Simulation summary

monoclinic ordered PtS1.5Te0.25Se0.25 [Cm, No. 8] | SevenNet-0 (machine-learned potential) (remark: doubtful: it includes the strain energy of another functional's geometry) | formation energy referenced to the Pm phases of Pt2S3Se and Pt2S3Te: -2.685 meV atom⁻¹